1. K2Li2ThS4 [C2/m]: r2SCAN meta-GGA computed electronic band gap 3.05 eV
2. B2AsP [P-4m2]: r2SCAN meta-GGA average volume per atom 12.6 Å^3/atom
3. K3TlBr4 [Pm-3m]: HSE06 hybrid DFT computed electronic band gap 3.74 eV
4. Ca6NiPd2In3 [Cmmm]: HISS average volume per atom 25.2 Å^3/atom